Calculated properties

Within HSE06, a vacancy of Hf next to interstitial H in monoclinic HfO2 (P21/c) (remark: the host may rearrange around v_Hf–H_i(+1)) is found to have a total spin moment for q = +1 of 0 Bohr magnetons.